Within r2SCAN+rVV10, 2H-tin disulfide is found to have a largest principal value of the lattice thermal conductivity tensor at 300 K from r²SCAN with van der Waals interactions of 16.2 W/(m·K).
bismuth diselenide (BiSe2) (space group C2/m, #12) was studied in r2SCAN+rVV10, where its largest principal value of the lattice thermal conductivity tensor at 300 K from r²SCAN with van der Waals interactions equals 2.0 W/(m·K).
Mg2Al2Se5 (space group P-3m1, #164) was studied in r2SCAN+rVV10, where its largest principal value of the lattice thermal conductivity tensor at 300 K from r²SCAN with van der Waals interactions equals 8.4 W/(m·K).
Within r2SCAN+rVV10, aluminum monoselenide (AlSe) (space group P63/mmc, #194) is found to have a largest principal value of the lattice thermal conductivity tensor at 300 K from r²SCAN with van der Waals interactions of 33.7 W/(m·K).
Within r2SCAN+rVV10, stibioclaudetite (SbAsO3) is found to have a largest principal value of the lattice thermal conductivity tensor at 300 K from r²SCAN with van der Waals interactions of 3.6 W/(m·K).
SiAsS (space group P-1) was studied in r2SCAN+D4, where its largest principal value of the lattice thermal conductivity tensor at 300 K from r²SCAN with van der Waals interactions equals 19.5 W/(m·K).